gaseous SiCl(NH2), name: amidochlorosilicon by ωB97X-D3(BJ) → zero point energy (ZPE) 0.766 eV, smallest harmonic wavenumber 269 cm-1, highest normal-mode frequency (harmonic) 3691 cm-1
gaseous AsO2H⁻, doublet, anion of: hydridodioxoarsenic by ωB97X-D3(BJ) → zero point energy (ZPE) 0.335 eV
gaseous SnHMe2⁺, singlet, cation of: hydridodimethyltin by ωB97X-D3(BJ) → zero point energy (ZPE) 2.150 eV
gaseous Mo(C4H6)(CO)2, name: (butadiene)dicarbonylmolybdenum by ωB97X-D3(BJ) → zero point energy (ZPE) 2.860 eV
gaseous Al(tBu)3, name: tris(tert-butyl)aluminium by ωB97X-D3(BJ) → zero point energy (ZPE) 9.947 eV
gaseous WFCl4, name: tetrachlorofluorotungsten by ωB97X-D3(BJ) → zero point energy (ZPE) 0.212 eV, smallest harmonic wavenumber 78 cm-1, highest normal-mode frequency (harmonic) 720 cm-1
gaseous HfCpBr3, name: tribromo(cyclopentadienyl)hafnium by ωB97X-D3(BJ) → zero point energy (ZPE) 2.399 eV
gaseous Ir(Me-amd)⁻, doublet, rearranged, anion of: (N,N'-dimethylacetamidinato)iridium by ωB97X-D3(BJ) → zero point energy (ZPE) 3.540 eV
gaseous SeO2(OH)⁻, singlet, anion of: hydroxodioxoselenium by ωB97X-D3(BJ) → zero point energy (ZPE) 0.529 eV, smallest harmonic wavenumber 213 cm-1, highest normal-mode frequency (harmonic) 3803 cm-1
gaseous GeHF⁻, doublet, anion of: fluorogermylene by ωB97X-D3(BJ) → zero point energy (ZPE) 0.183 eV
gaseous OsI3, name: osmium triiodide by ωB97X-D3(BJ) → zero point energy (ZPE) 0.051 eV
gaseous SnH(NH2)⁻, doublet, anion of: amidohydridotin by ωB97X-D3(BJ) → zero point energy (ZPE) 0.793 eV, smallest harmonic wavenumber 216 cm-1, highest normal-mode frequency (harmonic) 3605 cm-1